DFT results

| Formula | Symmetry | Case | Functional | Remark | Substitution energy [eV] |
|---|---|---|---|---|---|
| HfSTe | P21/m | Br substituting for S, 1 in 8 | PET-OMAD-S+D3(BJ) (machine-learned potential) | - | 0.3 |
| TaMoS₄ | P6̄m2 | point defect As_S (next to 3 Mo), site fraction 1/16 | optB88-vdW | - | 2.1 |
| pyrite-type GeN₂ | Pa3̄ | point defect Cd_Ge, site fraction 1/8 | DFT (r2SCAN) | - | 3.7 |
| chalcopyrite CdGeP2 | I-42d | As substituting for Ge, 1 in 8 | DFT (PBEsol) | - | 1.3 |
| TaO₂ | I4₁/a | vanadium atom occupying a Ta lattice site, site fraction 1/8 | DFT (PBEsol) | - | 0.4 |
| Sc2AsSb | R-3m | Sn substituting for Sb, 1 in 7 | DFT-LDA | doubtful: it includes the strain energy of another functional's geometry | 1.1 |
| ZrPtSSe₃ | - | point defect Sn_Zr in a sheet, site fraction 1/6 | BLYP | doubtful: it includes the strain energy of another functional's geometry | 3.6 |
| Y2TeSe | P4mm | Cl substituting for Te, 1 in 8 | SevenNet-0 (machine-learned potential) | - | 0.0 |
| gamma-CuTi-type TiAg | - | point defect In_Ag, site fraction 1/16 | hybrid DFT (HSE06) | - | -0.2 |
| ferroelectric LiNbO3 | R3c | Bi substituting for Li, 1 in 8 | SevenNet-0 (machine-learned potential) | - | 3.8 |
| Pd₅Cu₅B₂ | F4̄3m | point defect Ga_B, site fraction 1/4 | DFT (r2SCAN) | - | -0.1 |
| RuRhNi₂Al₄ | P4/mmm | point defect Ag_Ru, site fraction 1/4 | MACE-MPA-0 (machine-learned potential) | - | 1.8 |
| HfAlC₂ | P4/mmm | point defect Sn_Al, site fraction 1/8 | DFT (PBEsol) | - | 1.4 |
| GaBPSb | P3m1 | Sn substituting for P, 1 in 9 | rev-vdW-DF2 | doubtful: it includes the strain energy of another functional's geometry | 1.9 |
| Ca₂Pt₃Sn | R3̄m | point defect Al_Pt, site fraction 1/12 | r²SCAN+rVV10 | - | 0.5 |
| CrS₂ | R3m | point defect Cl_S (site 1 of 2), site fraction 1/32 | DFT-LDA | doubtful: it includes the strain energy of another functional's geometry | 0.7 |